[r²SCAN shifted to the HSE06 gap] Ba2RhO5 (Pnma, No. 62): refractive index along the a axis at 589 nm = 3.63, refractive index nb at 589 nm = 4.11, real part of the refractive index for E ∥ c at 589 nm = 3.43
[DFT (r2SCAN)] Ti4CAs2N (P-3m1): absorption cross section per unit volume of a small sphere in water from 400 to 700 nm = 14 μm²/μm³, absorption cross section per unit volume of a small sphere in water from 700 to 1350 nm = 5.6 μm²/μm³
[r²SCAN+U] CaNiMoO(PO4)2 (Pnma): magnitude of the Ni quadrupole coupling constant = 4.82 MHz, max. NQR freq. (Ni) = 2.70 MHz, EFG tensor eigenvalue Vzz for Mo = -9.37 ×10²¹ V/m², EFG asymmetry parameter η at the Mo site = 0.87, magnitude of the Mo quadrupole coupling constant = 4.99 MHz, max. NQR freq. (Mo) = 1.35 MHz
[DFT (r2SCAN)] TiTa2Fe8Al (P3m1, No. 156): Ti 3d projected DOS at the Fermi level (states/eV per Ti atom) = 0.80, Ta 5d projected DOS at the Fermi level (states/eV per Ta atom) = 0.66, Fe 3d projected DOS at the Fermi level (states/eV per Fe atom) = 0.52, Al 3p projected DOS at the Fermi level (states/eV per Al atom) = 0.36
[DFT (r2SCAN)] CaAgZn (Pnma): CIELAB lightness = 88, CIELAB a* (+ red, − green) = -2, CIELAB yellow-blue coordinate b* = 1, CIELAB chroma C* = 2
[DFT (r2SCAN)] Ca2PdGe3 (P6/mmm, No. 191): Pd 4d orbital occupancy per atom = 9.5, palladium 4d band centre (filled states only, Fermi level at zero) = -3.21 eV, Ge 4s orbital occupancy per atom = 1.5, germanium 4s band centre (filled states only, Fermi level at zero) = -8.77 eV, Ge 4p orbital occupancy per atom = 3.3, germanium 4p band centre (filled states only, Fermi level at zero) = -2.84 eV
[r²SCAN+U] CeInCl4 (C2/c, No. 15): mean Ce Bader volume = 20.3 Å3, mean In Bader volume = 36.2 Å3, mean Cl Bader volume = 34.6 Å3
[r²SCAN+rVV10] Cs3BAs2 (C2/c): magnitude of the As quadrupole coupling constant = 22.9 MHz, max. NQR freq. (As) = 12.0 MHz
[DFT (r2SCAN)] PdPtAuB (R3m, No. 160): density of states at the Fermi level with spin-orbit coupling = 0.25 per eV per atom
[DFT (r2SCAN)] Rb2AlTe3O12 (R-3m): EFG tensor eigenvalue Vzz for Rb = 0.74 ×10²¹ V/m², EFG asymmetry parameter η at the Rb site = 0.00, magnitude of the Rb quadrupole coupling constant = 2.40 MHz, max. NQR freq. (Rb) = 1.20 MHz, EFG tensor eigenvalue Vzz for Al = -0.16 ×10²¹ V/m², EFG asymmetry parameter η at the Al site = 0.00
[DFT (r2SCAN)] CuGeO3 (P21/c, No. 14): O 2p orbital occupancy per atom = 5.1, centre of gravity of the occupied O 2p states with respect to the top of the valence band = -3.84 eV
[DFT (r2SCAN)] ScZr3 (Pmmn, No. 59): mean Bader charge on scandium atoms = 1.18 e, mean Bader charge on zirconium atoms = -0.39 e
[r²SCAN+U] Bi2MnPd3O8 (P-1, No. 2): mean Bi Bader volume = 18.1 Å3, mean Mn Bader volume = 7.4 Å3, mean Pd Bader volume = 14.3 Å3, mean O Bader volume = 11.2 Å3
[DFT (r2SCAN)] Pd2Pt8Zn (C2/m, No. 12): mean Bader charge on palladium atoms = 0.13 e, mean Bader charge on platinum atoms = -0.13 e, mean Bader charge on zinc atoms = 0.81 e
[DFT (r2SCAN)] Y3Mg3Ir2Cu (P-62m, No. 189) (remark: metallic, and in good metals electrons carry most of the heat): ratio of bulk modulus to shear modulus = 2.56, speed of longitudinal sound waves = 4.32 km s⁻¹, sound velocity vT (shear mode) = 2.19 km s⁻¹, average elastic wave velocity vm = 2.45 km s⁻¹, Debye temperature TD = 266 K, minimum lattice contribution to the thermal conductivity = 0.64 W/m-K
[DFT (r2SCAN)] Sr3Pt2Zn9 (Immm, No. 71): Sr 4d projected DOS at the Fermi level (states/eV per Sr atom) = 0.59, Pt 5d projected DOS at the Fermi level (states/eV per Pt atom) = 0.21, Zn 3d projected DOS at the Fermi level (states/eV per Zn atom) = 0.006
[r²SCAN+rVV10] C11H17N5S2 (P-1): single-crystal elastic constant C24 = -2.6 GPa, single-crystal elastic constant C25 = 1.0 GPa, single-crystal elastic constant C26 = 4.3 GPa, single-crystal elastic constant C34 = -3.3 GPa, single-crystal elastic constant C35 = 1.8 GPa, single-crystal elastic constant C36 = -2.0 GPa
[DFT (r2SCAN)] LaYPtAu (Amm2, No. 38): hyperbolic bandwidth = 0.00 eV, mean imaginary part of the interband dielectric function from 800 to 2500 nm = 33
[r²SCAN+rVV10] CrZr6I12 (R-3, No. 148): bulk modulus K = 22 GPa
[r²SCAN with spin–orbit coupling] HfV2F8 (C2/m): MCA constant = 0.031 MJ/m³, E_MAE = 0.014 meV per magnetic atom
[r²SCAN+rVV10] C15H14N2O4 (C2/c, No. 15): N 2p orbital occupancy per atom = 3.6, centre of gravity of the occupied N 2p states with respect to the top of the valence band = -3.10 eV
[DFT (r2SCAN)] Mn2Ni5Al (Fmmm, No. 69): Drude plasma energy ħΩ_p = 2.55 eV, root-mean-square Fermi velocity = 1.88 ×10⁵ m/s, product of resistivity and mean free path = 18.1 ×10⁻¹⁶ Ω m², minimum unscreened plasma frequency = 2.12 eV, max. plasma freq. = 2.85 eV, resistivity–mean free path product along the best axis = 15.1 ×10⁻¹⁶ Ω m²
[hybrid DFT (HSE06)] RbBiCr4O14 (P21/c, No. 14): calculated direct gap Eg^dir = 3.46 eV, calculated energy gap including spin-orbit interaction = 3.33 eV, calculated direct band gap with SOC = 3.36 eV
[DFT (r2SCAN)] InAl2SnS6 (C2/c): product of resistivity and electron mean free path along the least favourable axis = 288 ×10⁻¹⁶ Ω m²